Compound, Symmetry, Theory, Result, measured
Ca2PoF2, "I4/mmm, No. 139", r2SCAN shifted to the HSE06 gap+SOC, refractive index extrapolated to infinite wavelength 2.34; high-frequency relative permittivity 5.49; optical constant n at 589 nm 2.64; long-wavelength birefringence 0.291; birefringence at 589 nm 0.557; direct absorption onset at α = 1 μm⁻¹ 2.18 eV, -
BaRuSbO6, P312, r2SCAN shifted to the HSE06 gap, refractive index extrapolated to infinite wavelength 2.08; high-frequency relative permittivity 4.31; optical constant n at 589 nm 2.19; long-wavelength birefringence 0.159; birefringence at 589 nm 0.231; direct absorption onset at α = 1 μm⁻¹ 2.62 eV, -
CoPdP2O7, C2, r2SCAN+U shifted to the HSE06 gap, refractive index extrapolated to infinite wavelength 1.88; high-frequency relative permittivity 3.55; optical constant n at 589 nm 1.97; long-wavelength birefringence 0.282; birefringence at 589 nm 0.361; direct absorption onset at α = 1 μm⁻¹ 2.77 eV, -
C14H12N2O8, "P-1, No. 2", r2SCAN+rVV10 shifted to the HSE06 gap, refractive index extrapolated to infinite wavelength 1.77; high-frequency relative permittivity 3.14; optical constant n at 589 nm 1.82; long-wavelength birefringence 0.491; birefringence at 589 nm 0.541; constringence 22, -
K3ScMo3O12, "Pca2_1, No. 29", r2SCAN shifted to the HSE06 gap, refractive index extrapolated to infinite wavelength 1.79; high-frequency relative permittivity 3.19; optical constant n at 589 nm 1.82; long-wavelength birefringence 0.017; birefringence at 589 nm 0.019; constringence 31, -
Li3Ca2TaS6, C2/m, r2SCAN shifted to the HSE06 gap, refractive index extrapolated to infinite wavelength 2.46; high-frequency relative permittivity 6.07; optical constant n at 589 nm 2.74; long-wavelength birefringence 0.039; birefringence at 589 nm 0.045; direct absorption onset at α = 1 μm⁻¹ 2.60 eV, -
CaCuSbTe3, "P2_1/m, No. 11", r2SCAN+rVV10 shifted to the HSE06 gap, refractive index extrapolated to infinite wavelength 3.72; high-frequency relative permittivity 13.9; optical constant n at 589 nm 4.86; long-wavelength birefringence 0.111; birefringence at 589 nm 1.113; direct absorption onset at α = 1 μm⁻¹ 1.62 eV, -
Tl2O, "R-3m, No. 166", r2SCAN+rVV10 shifted to the HSE06 gap, refractive index extrapolated to infinite wavelength 3.42; high-frequency relative permittivity 11.7; optical constant n at 589 nm 2.95; long-wavelength birefringence 0.175; birefringence at 589 nm 0.008; direct absorption onset at α = 1 μm⁻¹ 1.25 eV, -
KBe2H5, "C2, No. 5", r2SCAN shifted to the HSE06 gap, refractive index extrapolated to infinite wavelength 1.63; high-frequency relative permittivity 2.67; optical constant n at 589 nm 1.66; long-wavelength birefringence 0.031; birefringence at 589 nm 0.033; constringence 37, -
C8H6O4, "P-1, No. 2", r2SCAN+rVV10 shifted to the HSE06 gap, refractive index extrapolated to infinite wavelength 1.82; high-frequency relative permittivity 3.30; optical constant n at 589 nm 1.89; long-wavelength birefringence 0.565; birefringence at 589 nm 0.678; constringence 13, -
Ra4Cu2Sc2O9, Fmmm, r2SCAN shifted to the HSE06 gap, refractive index extrapolated to infinite wavelength 2.23; high-frequency relative permittivity 4.97; optical constant n at 589 nm 2.54; long-wavelength birefringence 0.549; birefringence at 589 nm 1.066; direct absorption onset at α = 1 μm⁻¹ 2.41 eV, -
Ag7S2ClF2, Imm2, r2SCAN shifted to the HSE06 gap, refractive index extrapolated to infinite wavelength 2.50; high-frequency relative permittivity 6.25; optical constant n at 589 nm 2.87; long-wavelength birefringence 0.160; birefringence at 589 nm 0.459; direct absorption onset at α = 1 μm⁻¹ 2.03 eV, -
Na4YNp3Se8, R-3m, r2SCAN+rVV10 shifted to the HSE06 gap, refractive index extrapolated to infinite wavelength 2.49; high-frequency relative permittivity 6.19; optical constant n at 589 nm 3.01; long-wavelength birefringence 0.342; birefringence at 589 nm 0.848; direct absorption onset at α = 1 μm⁻¹ 1.91 eV, -
rhombohedral LiZr2(PO4)3, -, r2SCAN shifted to the HSE06 gap, refractive index extrapolated to infinite wavelength 1.66; high-frequency relative permittivity 2.77; optical constant n at 589 nm 1.68; long-wavelength birefringence 0.010; birefringence at 589 nm 0.010; constringence 50, -
AuSb2F12, "P-1, No. 2", r2SCAN+rVV10 shifted to the HSE06 gap, refractive index extrapolated to infinite wavelength 1.55; high-frequency relative permittivity 2.39; optical constant n at 589 nm 1.56; long-wavelength birefringence 0.056; birefringence at 589 nm 0.065; constringence 39, -
Ca2Cd2As3, "C2/m, No. 12", r2SCAN shifted to the HSE06 gap, refractive index extrapolated to infinite wavelength 3.32; high-frequency relative permittivity 11.0; optical constant n at 589 nm 3.94; long-wavelength birefringence 0.175; birefringence at 589 nm 0.556; direct absorption onset at α = 1 μm⁻¹ 1.08 eV, -
Na2Mg2O3, "P2_1/c, No. 14", r2SCAN shifted to the HSE06 gap, refractive index extrapolated to infinite wavelength 1.61; high-frequency relative permittivity 2.60; optical constant n at 589 nm 1.64; long-wavelength birefringence 0.013; birefringence at 589 nm 0.015; constringence 31, -
C8H14N2O9Sr, "C2/c, No. 15", r2SCAN+rVV10 shifted to the HSE06 gap, refractive index extrapolated to infinite wavelength 1.61; high-frequency relative permittivity 2.60; optical constant n at 589 nm 1.63; long-wavelength birefringence 0.097; birefringence at 589 nm 0.103; constringence 52, -
RbBiNiBr6, P312, r2SCAN+U+rVV10 shifted to the HSE06 gap, refractive index extrapolated to infinite wavelength 1.96; high-frequency relative permittivity 3.85; optical constant n at 589 nm 2.04; long-wavelength birefringence 0.075; birefringence at 589 nm 0.090; constringence 17, -
La5V2O12, "C2, No. 5", r2SCAN+U shifted to the HSE06 gap, refractive index extrapolated to infinite wavelength 2.07; high-frequency relative permittivity 4.28; optical constant n at 589 nm 2.13; long-wavelength birefringence 0.132; birefringence at 589 nm 0.152; constringence 22, -
V3OF11, "Pc, No. 7", r2SCAN+U+rVV10 shifted to the HSE06 gap, refractive index extrapolated to infinite wavelength 1.75; high-frequency relative permittivity 3.08; optical constant n at 589 nm 1.79; long-wavelength birefringence 0.147; birefringence at 589 nm 0.156; constringence 29, -
Dy5Ho3N8, "R-3m, No. 166", r2SCAN shifted to the HSE06 gap, refractive index extrapolated to infinite wavelength 3.10; high-frequency relative permittivity 9.61; optical constant n at 589 nm 2.91; long-wavelength birefringence 0.000; birefringence at 589 nm 0.001; direct absorption onset at α = 1 μm⁻¹ 1.18 eV, -
MgSn2F6, "P2_1/c, No. 14", r2SCAN shifted to the HSE06 gap, refractive index extrapolated to infinite wavelength 1.59; high-frequency relative permittivity 2.54; optical constant n at 589 nm 1.62; long-wavelength birefringence 0.020; birefringence at 589 nm 0.024; constringence 27, -
Fr2TeS2, "Cmc2_1, No. 36", r2SCAN+rVV10 shifted to the HSE06 gap, refractive index extrapolated to infinite wavelength 2.22; high-frequency relative permittivity 4.93; optical constant n at 589 nm 2.49; long-wavelength birefringence 0.371; birefringence at 589 nm 0.583; direct absorption onset at α = 1 μm⁻¹ 2.18 eV, -
rock-salt SrS, "Fm-3m, No. 225", r2SCAN+rVV10 shifted to the HSE06 gap, refractive index extrapolated to infinite wavelength 2.07; high-frequency relative permittivity 4.29; optical constant n at 589 nm 2.15; constringence 19; direct absorption onset at α = 1 μm⁻¹ 3.97 eV; theoretical absorption onset relative to the band gap 0.52 eV, "refractive index 2.11 (at 590 nm), electronic permittivity 4.4 (rock-salt)"
K2SrU2O7, "I4/mmm, No. 139", r2SCAN+U shifted to the HSE06 gap, refractive index extrapolated to infinite wavelength 1.89; high-frequency relative permittivity 3.56; optical constant n at 589 nm 1.92; long-wavelength birefringence 0.066; birefringence at 589 nm 0.067; constringence 33, -
Bi2O2S, "I4/mmm, No. 139", r2SCAN shifted to the HSE06 gap+SOC, refractive index extrapolated to infinite wavelength 3.19; high-frequency relative permittivity 10.2; optical constant n at 589 nm 4.04; long-wavelength birefringence 0.311; birefringence at 589 nm 0.855; direct absorption onset at α = 1 μm⁻¹ 2.04 eV, -
CCl2F2, "Fdd2, No. 43", r2SCAN+rVV10 shifted to the HSE06 gap, refractive index extrapolated to infinite wavelength 1.55; high-frequency relative permittivity 2.40; optical constant n at 589 nm 1.56; long-wavelength birefringence 0.107; birefringence at 589 nm 0.114; constringence 66, -
C13H15BrNO5Re, P-1, r2SCAN+rVV10 shifted to the HSE06 gap, refractive index extrapolated to infinite wavelength 1.81; high-frequency relative permittivity 3.28; optical constant n at 589 nm 1.87; long-wavelength birefringence 0.105; birefringence at 589 nm 0.119; constringence 20, -
Ag3TiF9, "Cc, No. 9", r2SCAN shifted to the HSE06 gap, refractive index extrapolated to infinite wavelength 2.42; high-frequency relative permittivity 5.88; optical constant n at 589 nm 1.24; long-wavelength birefringence 0.933; birefringence at 589 nm 0.896; direct absorption onset at α = 1 μm⁻¹ 1.08 eV, -
C4H9Br3FMnN, P21, r2SCAN+rVV10 shifted to the HSE06 gap, refractive index extrapolated to infinite wavelength 1.72; high-frequency relative permittivity 2.96; optical constant n at 589 nm 1.74; long-wavelength birefringence 0.044; birefringence at 589 nm 0.049; constringence 43, -
C22H14N2, P-1, r2SCAN+rVV10 shifted to the HSE06 gap, refractive index extrapolated to infinite wavelength 1.90; high-frequency relative permittivity 3.62; optical constant n at 589 nm 2.01; long-wavelength birefringence 0.780; birefringence at 589 nm 0.953; direct absorption onset at α = 1 μm⁻¹ 3.38 eV, -